Calculated properties

[r2SCAN] Co4 Ir1 Pd4 (P6₃/mmc): volume = 13.3 Å³/atom
[r2SCAN] ZnB6N6 (P31m): volume = 15.4 Å³/atom
[r²SCAN+U+rVV10] CuNO₃ (copper(I) nitrate) (Cc): volume = 11.6 Å³/atom
[r2SCAN] Ba1 Ca1 H3 Rb1 S1 (P4/nmm): volume = 22.8 Å³/atom
[HSE06] O5 S1 Sn1 (C2/c): volume = 12.7 Å³/atom
[r2SCAN] C1 Ge1 Th2 (R3̄m): volume = 23.4 Å³/atom
[r²SCAN+rVV10] HfZr2N3 (I4/mmm): volume = 11.8 Å³/atom
[PBEsol] Ce1 N4 Na1 Zr2 (R3̄m): volume = 13.4 Å³/atom